Simulation summary

[GW (G0W0@r²SCAN)] RbScGaF7 (space group Immm): calculated energy gap = 9.5 eV
[HSE06+D3(BJ)] Sn3TiS4Se4 (space group P2/m): calculated direct gap E_g,dir = 1.136 eV